First-principles data

Be3Nb2B (space group P-6m2) by r²SCAN => enthalpy of formation -0.4 eV/atom